Relaxed structures from a DFT study of the gas-phase ligand exchange Mo(CH2CHCH2)Cp(CO)2 + SiH2I2 → MoCpI(CO)2 + SiH2ICH2CHCH2

They can include metastable forms and fragments. Learned potentials proposed many of the starting structures.

The products' complex (10 C, 12 H, 2 I, 1 Mo, 2 O and 1 Si atoms, singlet), relaxed in ωB97X-D3(BJ):
28
pbc="F F F"
Mo -0.102 -1.002 0.361
C 0.275 1.199 0.772
H -0.642 1.789 0.665
H 0.75 1.213 1.756
C 1.054 0.981 -0.374
H 2.095 0.685 -0.22
C 0.801 1.711 -1.671
H -0.261 1.961 -1.815
H 1.135 1.143 -2.553
C -1.673 -0.741 2.104
H -1.794 0.172 2.683
C -0.852 -1.838 2.445
H -0.208 -1.899 3.319
C -0.958 -2.832 1.426
H -0.454 -3.797 1.424
C -1.888 -2.355 0.454
H -2.249 -2.906 -0.414
C -2.316 -1.046 0.867
H -3.056 -0.423 0.366
C -0.88 -0.541 -1.405
O -1.345 -0.366 -2.438
C 1.045 -2.149 -0.816
O 1.631 -2.86 -1.492
I 2.316 -1.237 1.776
Si 1.747 3.327 -1.604
H 3.203 3.095 -1.467
H 1.258 4.164 -0.484
I 1.37 4.551 -3.666
